Relaxed structures from a DFT study of Al on Zr's site near the interface of amorphous ZrO2 on amorphous Al2O3

They can include metastable forms and reference structures, such as a clean host or a free molecule. Learned potentials proposed many of the starting structures, and made any amorphous part.

A periodic cell (Al53O158Zr39, charge -1), relaxed in r2SCAN:
250
Lattice="11 0 0 0 11 0 0 0 23.5601" pbc="T T T"
Al 7.72 5.677 0.016
O 0.693 4.501 0.138
Al 3.271 7.129 0.055
Zr 0.014 6.552 0.152
Zr 4.6 2.266 0.43
Zr 1.091 9.453 0.392
O 9.59 3.081 0.513
O 3.716 5.398 0.522
O 2.285 0.142 0.584
O 7.09 7.222 0.573
Zr 8.098 1.788 0.817
Zr 8.043 8.899 1.048
Zr 4.459 9.984 1.013
O 10.099 8.276 1.063
O 1.677 7.53 1.234
O 4.365 7.768 1.389
O 8.573 10.938 1.441
O 7.418 4.945 1.635
O 0.83 1.931 1.673
O 6.297 9.802 1.721
Zr 5.316 5.792 1.894
O 4.317 1.088 1.999
O 4.977 3.681 2.005
O 10.226 5.853 2.119
Zr 10.971 3.801 2.175
O 0.792 9.739 2.424
O 6.928 1.619 2.584
O 3.348 9.882 2.695
Zr 2.073 0.593 2.785
O 1.57 4.278 3.122
Zr 10.621 7.982 3.096
O 8.471 8.905 3.116
Zr 2.925 7.936 3.205
O 3.879 6.15 3.351
O 6.592 6.652 3.422
Zr 7.377 10.771 3.403
Zr 8.234 5.29 3.467
Zr 5.137 2.417 3.611
O 9.465 3.559 3.599
O 1.254 6.979 3.878
O 3.237 1.651 4.117
O 9.006 0.656 4.267
O 6.913 3.889 4.279
O 9.372 6.906 4.425
O 0.96 0.705 4.497
O 6.066 9.563 4.469
Zr 2.585 5.048 4.636
O 4.358 3.979 4.673
Zr 7.446 7.919 4.894
O 10.927 8.904 4.991
O 6.426 1.446 5.15
Zr 8.337 2.454 5.072
O 3.373 8.41 5.106
Zr 10.39 10.781 5.585
O 1.807 3.425 5.725
O 7.524 5.928 5.734
O 8.515 9.527 5.715
Zr 2.284 1.397 6.011
Zr 5.731 4.823 6.017
Zr 4.728 9.413 6.128
O 4.094 0.373 6.181
O 1.57 5.971 6.245
Zr 10.853 7.157 6.182
O 10.007 1.884 6.335
O 10.194 5.137 6.383
O 4.121 5.997 6.467
O 6.456 8.256 6.655
O 7.78 3.378 6.793
O 1.238 10.858 6.838
O 4.802 3.307 7.151
Zr 5.68 1.409 7.322
Zr 0.75 4.117 7.323
O 7.705 0.768 7.61
Zr 8.473 5.181 7.593
O 1.037 8.137 7.574
Zr 7.765 9.656 7.594
O 9.864 10.464 7.612
O 9.361 7.274 7.706
Zr 2.839 6.946 7.781
O 5.78 10.337 7.852
O 1.556 2.294 7.995
O 6.408 5.284 7.993
O 3.745 8.768 7.995
Zr 9.395 1.631 8.305
O 10.036 3.659 8.51
O 1.495 5.503 8.637
Zr 0.65 9.952 8.58
O 3.957 0.95 8.69
O 6.076 2.4 9.055
Zr 5.093 4.21 9.087
O 4.13 6.136 9.448
O 8.387 9.2 9.477
Zr 4.346 10.099 9.536
O 8.644 5.534 9.624
O 10.578 0.676 9.733
Zr 2.523 1.866 9.797
O 3.189 3.796 9.818
O 2.17 10.496 9.836
Zr 9.517 7.415 9.93
O 8.447 2.411 10.089
O 5.812 8.519 10.205
O 0.05 8.737 10.16
O 2.313 7.466 10.381
O 6.048 0.004 10.49
Zr 2.008 5.411 10.612
O 0.767 3.707 10.701
Zr 9.635 3.985 10.679
Zr 6.488 1.906 10.964
O 5.905 4.024 10.985
O 10.717 6.055 11.105
Zr 4.465 7.308 11.113
O 4.259 1.783 11.244
Zr 7.325 9.576 11.181
O 3.716 9.219 11.434
Al 10.1 0.677 11.451
O 8.51 7.833 11.622
O 1.759 1.493 11.689
Zr 1.587 9.08 11.663
O 8.322 0.419 11.913
O 10.273 2.281 12.21
O 3.295 5.876 12.214
O 6.226 6.553 12.233
O 8.379 4.428 12.254
Al 6.629 4.835 12.314
O 10.926 10.375 12.303
Al 0.906 2.989 12.352
Al 3.237 1.669 12.66
Al 10.785 6.244 12.894
O 6.609 2.134 13.004
O 1.166 7.389 13.007
Al 7.596 7.359 13.147
O 0.542 4.645 13.207
O 7.008 9.119 13.166
O 2.403 3.08 13.46
O 2.043 10.144 13.463
Al 8.214 1.276 13.621
O 4.253 0.671 13.735
O 9.136 6.347 13.732
Al 2.793 6.591 13.793
O 3.68 8.145 14.043
O 6.688 4.611 14.084
Al 0.362 10.68 14.057
Al 8.483 4.544 14.2
O 9.609 0.441 14.444
Al 5.662 1.524 14.366
Al 3.575 10.007 14.362
O 8.784 2.8 14.469
O 6.991 0.441 14.749
O 4.422 5.825 14.674
Al 1.54 4.104 14.8
O 0.9 1.279 14.914
O 6.808 7.344 14.921
Al 6.88 9.675 14.86
Al 10.28 2.13 15.227
O 1.963 5.838 15.215
Al 4.951 7.505 15.163
Al 5.437 4.579 15.316
O 5.185 9.493 15.426
O 10.984 9.588 15.392
O 5.254 2.772 15.579
O 10.883 3.853 15.553
O 8.302 9.185 15.793
O 3.123 10.855 15.889
O 8.474 5.182 15.992
Al 2.213 1.367 16.137
O 2.419 3.204 16.119
Al 8.242 7.359 16.099
Al 9.464 10.538 16.291
O 9.997 7.077 16.429
Al 10.277 5.202 16.641
Al 0.069 8.46 16.713
O 9.922 1.347 16.755
O 4.3 7.331 16.818
Al 2.309 6.258 16.968
O 5.876 4.873 17.063
Al 4.353 10.311 17.136
O 1.646 7.909 17.342
Al 5.556 2.38 17.356
O 7.298 2.853 17.549
Al 7.662 4.669 17.521
O 0.766 5.503 17.543
O 5.332 0.706 17.566
O 8.031 0.045 17.695
O 7.346 7.157 17.655
O 10.334 9.752 17.742
Al 8.596 1.682 17.801
O 2.471 1.546 17.869
Al 2.525 3.381 17.925
Al 5.595 7.614 17.971
O 3.21 5.152 18.05
O 5.532 9.331 18.139
O 9.612 4.411 18.159
O 2.97 10.076 18.341
O 4.423 3.146 18.586
Al 4.912 4.964 18.628
Al 6.858 10.324 18.771
Al 2.128 8.671 18.861
O 1.166 3.53 19.129
Al 0.171 5.031 19.21
O 7.604 5.138 19.259
O 5.284 6.584 19.338
Al 2.666 0.511 19.39
O 9.134 2.099 19.394
Al 7.985 7.01 19.434
Al 10.654 10.397 19.353
O 7.62 8.914 19.632
O 0.842 0.632 19.704
O 9.7 6.922 19.672
Al 8.807 3.88 19.816
O 0.658 9.006 19.8
O 1.109 6.257 20.149
O 6.678 0.449 20.248
O 3.032 7.933 20.154
O 2.732 1.99 20.44
Al 0.974 2.288 20.378
O 5.327 4.446 20.455
Al 3.956 3.211 20.555
Al 10.998 7.579 20.587
O 9.438 10.8 20.556
Al 8.229 1.296 20.73
O 3.726 10.638 20.72
O 10.262 4.276 20.761
Al 2.679 6.313 20.984
O 7.826 3.075 21.101
O 7.222 7.02 21.138
Al 5.705 6.105 21.165
O 2.954 4.521 21.32
Al 7.22 8.762 21.339
Al 5.243 0.305 21.421
Al 3.938 8.896 21.369
O 5.042 2.237 21.585
O 5.632 9.393 21.706
Al 6.344 3.488 21.85
O 4.298 6.958 21.923
O 0.41 2.392 22.087
O 0.052 8.079 22.301
Al 9.502 10.62 22.299
O 8.414 0.99 22.496
Al 10.315 3.846 22.553
O 6.37 5.102 22.593
O 1.922 6.34 22.633
O 8.373 9.286 22.578
O 9.375 5.496 22.966
O 3.08 8.932 23.024
Al 2.453 4.541 23.091
O 0.016 10.952 23.095
O 5.054 0.376 23.211
O 2.717 2.768 23.425
Al 1.227 1.522 23.497
O 6.545 2.721 23.509

A periodic cell (Al53O158Zr39, charge +3), relaxed in r2SCAN:
250
Lattice="11 0 0 0 11 0 0 0 23.5601" pbc="T T T"
O 0.697 4.486 0.144
Al 3.263 7.121 0.086
Zr 0.018 6.53 0.164
Zr 4.596 2.237 0.418
Zr 1.092 9.437 0.375
O 9.595 3.075 0.518
O 3.717 5.394 0.545
O 7.073 7.208 0.535
O 2.3 0.119 0.596
Zr 8.103 1.79 0.821
Zr 4.438 9.975 1.037
O 10.087 8.248 1.077
Zr 8.04 8.859 1.067
O 1.666 7.538 1.247
O 4.354 7.758 1.427
O 8.547 10.923 1.446
O 7.432 4.932 1.593
O 0.825 1.9 1.668
O 6.281 9.769 1.73
Zr 5.34 5.765 1.869
O 4.343 1.062 2.001
O 4.981 3.66 1.995
O 10.208 5.813 2.126
Zr 10.972 3.76 2.159
O 0.765 9.77 2.405
O 6.966 1.642 2.626
Zr 2.037 0.553 2.778
O 3.348 9.865 2.758
O 1.598 4.243 3.083
Zr 10.672 7.988 3.079
O 8.465 8.917 3.144
Zr 2.998 7.911 3.251
Zr 7.357 10.756 3.344
Zr 8.276 5.296 3.393
O 3.95 6.12 3.396
O 6.647 6.654 3.384
Zr 5.136 2.389 3.585
O 9.457 3.52 3.581
O 1.314 6.969 3.818
O 3.263 1.561 4.138
O 6.915 3.911 4.24
O 8.934 0.596 4.357
O 9.385 6.91 4.411
O 0.923 0.731 4.496
O 6.082 9.592 4.509
Zr 2.567 5.036 4.585
O 4.341 3.918 4.677
Zr 7.43 7.915 4.89
Zr 8.319 2.453 5.049
O 10.972 8.909 4.954
O 6.367 1.489 5.2
O 3.415 8.309 5.238
Zr 10.393 10.76 5.564
O 1.784 3.423 5.695
O 7.48 5.96 5.755
O 8.616 9.37 5.824
Zr 2.296 1.433 5.965
Zr 5.762 4.744 5.952
O 1.451 5.97 6.15
Zr 10.724 7.15 6.154
Zr 4.749 9.45 6.166
O 9.977 1.948 6.341
O 10.086 5.106 6.333
O 4.089 0.432 6.362
O 4.05 5.855 6.5
O 7.586 3.411 6.742
O 6.436 8.296 6.685
O 1.315 10.834 6.797
O 4.765 3.28 7.17
Zr 0.66 4.111 7.229
Zr 5.756 1.452 7.335
O 0.959 8.158 7.502
O 7.752 0.742 7.61
Zr 8.396 5.162 7.579
Zr 2.779 6.982 7.565
Zr 7.797 9.627 7.634
O 9.946 10.491 7.627
O 9.323 7.196 7.75
O 5.799 10.372 7.924
O 1.514 2.28 7.983
O 6.328 5.357 7.985
O 3.7 8.788 7.99
Zr 9.464 1.583 8.329
O 9.991 3.683 8.49
O 1.424 5.517 8.542
Zr 0.777 9.975 8.467
O 4.149 1.131 8.998
Zr 4.943 4.323 8.967
O 6.145 2.57 9.104
O 3.842 6.262 9.453
O 8.569 9.2 9.494
Zr 4.384 10.072 9.529
O 8.507 5.522 9.637
O 10.795 0.694 9.738
O 3.115 3.758 9.79
O 2.255 10.604 9.757
Zr 2.224 1.832 9.859
Zr 9.444 7.276 9.93
O 8.438 2.343 9.978
O 1.638 7.71 10.148
O 5.906 8.524 10.116
O 0.353 8.432 10.172
Zr 1.94 5.355 10.474
Zr 9.52 3.904 10.633
O 0.788 3.636 10.686
O 5.956 10.975 10.741
Zr 5.657 1.941 10.965
O 5.575 4.184 10.99
O 10.716 6 11.084
Zr 4.734 7.232 11.057
Zr 7.504 9.702 11.199
O 3.677 8.973 11.291
Al 10.446 0.674 11.532
O 3.74 1.726 11.464
O 8.547 7.833 11.616
O 8.61 0.299 11.802
O 1.3 1.373 11.8
Zr 1.647 8.977 11.912
O 10.063 2.408 12.104
O 3.108 6.169 12.063
O 8.319 4.471 12.186
O 6.287 6.543 12.213
Al 6.586 4.778 12.262
O 0.04 10.15 12.331
Al 0.757 3.056 12.398
O 6.625 2.173 12.747
Al 2.803 1.288 12.922
Al 10.742 6.232 12.885
O 1.072 7.444 13.116
Al 7.627 7.37 13.145
O 7.063 9.127 13.129
O 0.506 4.67 13.243
Al 8.371 1.447 13.303
O 2.211 10.491 13.439
O 2.187 2.923 13.529
O 9.123 6.339 13.715
O 4.337 0.714 13.792
Al 2.818 6.614 13.809
O 9.862 0.711 14.022
O 6.649 4.606 14.031
O 3.588 8.246 14.08
Al 0.362 10.729 14.132
Al 8.437 4.594 14.166
Al 5.773 1.622 14.258
O 8.787 2.881 14.404
Al 3.715 10.082 14.445
O 7.158 0.558 14.551
O 4.426 5.909 14.552
Al 6.952 9.819 14.766
Al 1.536 4.062 14.854
O 6.828 7.297 14.881
O 0.925 1.221 15.117
Al 4.987 7.591 15.123
Al 10.259 2.119 15.189
O 1.991 5.81 15.214
Al 5.411 4.641 15.268
O 5.286 9.524 15.351
O 10.895 9.642 15.427
O 5.284 2.831 15.491
O 10.894 3.811 15.609
O 8.268 9.214 15.783
O 8.462 5.191 15.973
O 3.149 10.819 15.96
Al 8.223 7.361 16.079
Al 2.266 1.353 16.234
O 2.475 3.199 16.161
O 9.991 7.089 16.395
Al 9.358 10.441 16.534
O 9.695 1.24 16.595
Al 10.251 5.206 16.627
Al 0.075 8.456 16.709
O 4.36 7.377 16.774
O 5.843 4.894 17.029
Al 2.289 6.268 16.965
Al 4.368 10.343 17.223
Al 5.514 2.443 17.28
O 1.657 7.927 17.338
O 5.305 0.774 17.478
O 7.259 2.862 17.509
Al 7.624 4.659 17.473
O 0.734 5.541 17.543
O 7.372 7.17 17.656
Al 8.493 1.65 17.774
O 10.335 9.683 17.828
O 8.007 10.973 17.778
O 2.492 1.554 17.947
Al 2.556 3.405 17.958
Al 5.623 7.631 17.963
O 9.598 4.399 18.149
O 3.198 5.201 18.055
O 5.553 9.355 18.184
O 2.978 10.084 18.405
O 4.404 3.18 18.566
Al 4.9 4.99 18.621
Al 2.135 8.657 18.888
Al 6.909 10.232 18.899
O 1.163 3.569 19.113
Al 0.138 5.089 19.237
O 7.625 5.113 19.22
O 9.104 2.062 19.341
O 5.323 6.593 19.331
Al 8.018 6.977 19.442
Al 10.673 10.381 19.426
Al 2.646 0.521 19.457
O 0.823 0.658 19.72
O 9.753 6.822 19.66
O 7.687 8.843 19.693
Al 8.814 3.83 19.796
O 0.681 8.997 19.85
O 1.136 6.258 20.167
O 3.063 7.92 20.156
O 6.689 0.426 20.266
Al 0.93 2.333 20.386
O 5.351 4.44 20.431
O 2.704 2.029 20.464
Al 3.971 3.217 20.563
Al 0.01 7.559 20.614
O 9.432 10.79 20.584
Al 8.24 1.28 20.737
O 10.277 4.214 20.739
O 3.708 10.654 20.759
Al 2.698 6.311 21.007
O 7.836 3.058 21.089
Al 5.704 6.084 21.182
O 7.259 6.947 21.158
O 2.986 4.526 21.334
Al 5.262 0.287 21.435
Al 7.236 8.687 21.398
Al 3.95 8.869 21.392
O 5.047 2.219 21.577
O 5.646 9.37 21.656
Al 6.356 3.459 21.854
O 4.311 6.952 21.939
O 0.402 2.382 22.101
O 0.045 8.061 22.318
Al 9.491 10.614 22.334
O 8.412 0.988 22.507
Al 10.317 3.832 22.558
O 6.346 5.067 22.602
O 8.377 9.268 22.61
O 1.928 6.331 22.65
O 9.387 5.479 22.939
O 3.094 8.918 23.039
Al 2.461 4.53 23.107
O 0.023 10.943 23.095
O 5.056 0.339 23.214
O 2.719 2.751 23.425
Al 1.231 1.502 23.492
O 6.543 2.692 23.511
Al 7.724 5.67 23.528

A periodic cell (Al53O158Zr39, net moment 1 μB), relaxed in r2SCAN:
250
Lattice="11 0 0 0 11 0 0 0 23.5601" pbc="T T T"
Al 7.714 5.685 0
O 0.684 4.502 0.137
Zr 0.007 6.55 0.145
Al 3.264 7.127 0.052
Zr 4.588 2.262 0.422
Zr 1.082 9.449 0.373
O 9.582 3.084 0.509
O 3.704 5.396 0.522
O 2.278 0.138 0.583
O 7.086 7.228 0.564
Zr 8.091 1.796 0.814
Zr 8.037 8.897 1.04
Zr 4.439 9.985 1.01
O 10.086 8.271 1.056
O 1.665 7.534 1.232
O 4.35 7.761 1.395
O 8.552 10.943 1.452
O 7.41 4.94 1.615
O 0.815 1.922 1.669
O 6.279 9.793 1.713
Zr 5.304 5.776 1.882
O 4.312 1.08 1.995
O 4.961 3.674 2.005
O 10.204 5.842 2.117
Zr 10.956 3.793 2.166
O 0.765 9.75 2.409
O 6.925 1.63 2.601
O 3.33 9.871 2.702
Zr 2.038 0.571 2.776
O 1.562 4.27 3.111
Zr 10.614 7.991 3.082
O 8.451 8.906 3.118
Zr 2.924 7.918 3.197
Zr 8.226 5.286 3.434
O 3.876 6.13 3.358
O 6.587 6.644 3.405
Zr 7.347 10.763 3.369
Zr 5.116 2.399 3.602
O 9.44 3.537 3.585
O 1.244 6.982 3.852
O 3.225 1.604 4.12
O 8.948 0.625 4.312
O 6.892 3.896 4.26
O 9.346 6.902 4.414
O 0.923 0.694 4.5
O 6.053 9.573 4.479
Zr 2.568 5.037 4.625
O 4.336 3.947 4.682
Zr 7.408 7.911 4.887
O 10.908 8.904 4.973
Zr 8.299 2.451 5.07
O 3.37 8.373 5.122
O 6.373 1.466 5.178
Zr 10.359 10.766 5.587
O 1.773 3.4 5.696
O 7.467 5.943 5.755
O 8.526 9.451 5.766
Zr 2.267 1.389 5.984
Zr 5.727 4.77 6.001
Zr 10.756 7.13 6.146
Zr 4.705 9.41 6.132
O 4.074 0.38 6.247
O 1.472 5.948 6.2
O 9.953 1.909 6.348
O 10.097 5.107 6.341
O 4.049 5.914 6.49
O 6.413 8.261 6.66
O 7.626 3.404 6.764
O 1.243 10.835 6.84
O 4.745 3.272 7.177
Zr 0.659 4.073 7.252
Zr 5.668 1.401 7.353
O 0.962 8.116 7.524
O 7.684 0.745 7.625
Zr 8.411 5.161 7.601
Zr 7.744 9.627 7.615
O 9.864 10.454 7.624
Zr 2.744 6.923 7.71
O 9.321 7.219 7.728
O 5.755 10.323 7.893
O 1.513 2.27 7.975
O 6.337 5.308 8.017
O 3.702 8.732 7.977
Zr 9.386 1.587 8.35
O 9.968 3.654 8.474
Zr 0.666 9.921 8.538
O 1.476 5.402 8.58
O 3.963 0.929 8.814
Zr 4.997 4.224 9.032
O 6.054 2.45 9.112
O 3.965 6.157 9.488
O 8.437 9.19 9.483
Zr 4.345 10.002 9.528
O 8.575 5.508 9.648
O 10.679 0.643 9.725
Zr 2.374 1.798 9.792
O 3.145 3.713 9.868
Zr 9.482 7.35 9.934
O 2.173 10.431 9.867
O 8.484 2.335 10.067
O 1.97 7.494 10.102
O 5.884 8.471 10.155
O 0.074 8.681 10.183
Zr 1.947 5.34 10.56
O 5.981 10.934 10.624
O 0.708 3.663 10.675
Zr 9.55 3.9 10.658
Zr 5.931 1.897 11.032
O 5.707 4.101 11.03
O 10.733 6.049 11.081
Zr 4.733 7.169 11.106
Zr 7.447 9.648 11.217
O 3.682 8.922 11.335
O 3.989 1.645 11.392
Al 10.278 0.659 11.469
O 1.522 1.43 11.647
O 8.542 7.837 11.638
Zr 1.583 9.046 11.656
O 8.518 0.279 11.937
O 3.199 6.051 12.122
O 6.326 6.5 12.245
O 10.203 2.274 12.267
O 8.385 4.413 12.256
Al 6.651 4.748 12.325
Al 0.853 2.997 12.354
O 0.019 10.303 12.353
Al 2.929 1.274 12.813
O 6.688 2.157 12.898
Al 10.802 6.253 12.869
O 1.143 7.471 13.002
O 0.631 4.687 13.16
Al 7.654 7.353 13.173
O 7.009 9.099 13.155
O 2.248 10.489 13.347
Al 8.34 1.31 13.518
O 2.284 2.904 13.487
O 9.177 6.325 13.722
O 4.379 0.676 13.774
Al 2.803 6.653 13.786
O 6.704 4.592 14.091
O 3.633 8.226 14.104
Al 0.4 10.711 14.1
Al 8.501 4.545 14.217
Al 5.752 1.596 14.333
Al 3.692 10.062 14.409
O 9.679 0.451 14.452
O 8.806 2.806 14.48
O 4.455 5.885 14.588
O 7.082 0.496 14.673
Al 1.569 4.088 14.787
Al 6.932 9.744 14.823
O 6.848 7.321 14.916
O 0.916 1.253 15.01
O 1.999 5.84 15.193
Al 4.981 7.558 15.156
Al 10.298 2.145 15.257
Al 5.442 4.631 15.308
O 0.092 9.539 15.342
O 5.259 9.508 15.417
O 10.905 3.872 15.521
O 5.284 2.815 15.553
O 8.338 9.213 15.759
O 3.153 10.862 15.913
O 8.491 5.184 15.99
O 2.452 3.218 16.128
Al 8.255 7.392 16.112
Al 2.25 1.378 16.18
Al 9.465 10.572 16.298
O 10.006 7.092 16.427
Al 10.284 5.212 16.633
Al 0.099 8.465 16.696
O 9.905 1.369 16.771
O 4.34 7.345 16.8
Al 2.312 6.263 16.96
O 5.881 4.905 17.054
Al 4.362 10.343 17.183
Al 5.552 2.413 17.335
O 1.667 7.911 17.343
O 5.343 0.74 17.549
O 7.292 2.871 17.539
Al 7.67 4.676 17.512
O 0.774 5.506 17.527
O 8.035 0.04 17.694
O 7.361 7.188 17.659
O 10.367 9.78 17.703
Al 8.572 1.691 17.806
O 2.496 1.566 17.898
Al 2.544 3.406 17.936
O 3.222 5.179 18.049
Al 5.61 7.634 17.974
O 9.621 4.421 18.154
O 5.537 9.353 18.16
O 2.969 10.092 18.358
O 4.429 3.171 18.58
Al 4.924 4.986 18.629
Al 6.882 10.32 18.794
Al 2.13 8.679 18.865
O 1.178 3.548 19.127
Al 0.173 5.044 19.203
O 7.604 5.145 19.248
O 5.297 6.604 19.341
Al 10.657 10.415 19.336
Al 2.663 0.524 19.416
O 9.115 2.113 19.393
Al 7.988 7.01 19.44
O 7.634 8.911 19.646
O 0.839 0.65 19.704
O 9.704 6.917 19.671
Al 8.809 3.893 19.816
O 0.648 9.016 19.785
O 1.112 6.269 20.14
O 3.03 7.943 20.159
O 6.682 0.457 20.251
Al 0.973 2.309 20.378
O 2.731 2.004 20.458
O 5.33 4.458 20.454
O 9.437 10.813 20.541
Al 3.959 3.222 20.556
Al 10.998 7.587 20.581
Al 8.227 1.313 20.736
O 3.725 10.646 20.732
O 10.27 4.279 20.754
Al 2.675 6.32 20.983
O 7.838 3.096 21.119
O 7.228 7.013 21.148
Al 5.7 6.113 21.171
O 2.955 4.53 21.32
Al 7.221 8.755 21.349
Al 5.247 0.309 21.423
Al 3.939 8.901 21.372
O 5.046 2.243 21.584
O 5.634 9.395 21.704
Al 6.343 3.495 21.854
O 4.293 6.965 21.928
O 0.401 2.396 22.086
O 0.056 8.086 22.297
Al 9.503 10.625 22.283
O 8.414 0.992 22.498
Al 10.306 3.847 22.545
O 6.349 5.106 22.603
O 1.913 6.341 22.631
O 8.379 9.291 22.576
O 9.369 5.499 22.956
O 3.077 8.934 23.026
Al 2.444 4.54 23.087
O 0.012 10.955 23.087
O 5.047 0.374 23.212
O 2.706 2.767 23.424
Al 1.219 1.521 23.49
O 6.536 2.722 23.515
